{"compound": "K2FeGeTe4", "space_group": "I-42m", "system": "silver-on-iron substitution (AgFe), 1 in 4", "method": "GGA-PBEsol", "total magnetization of the cell [Bohr magnetons]": 13, "largest single-site spin moment (m_max) [Bohr magnetons]": 3.339}
{"compound": "TaWV2S8", "space_group": "Pmm2", "system": "antimony-on-vanadium substitution (Sb_V) (site 1 of 2), 1 in 4", "method": "TM", "remark": "doubtful", "total magnetization of the cell [Bohr magnetons]": 2.27}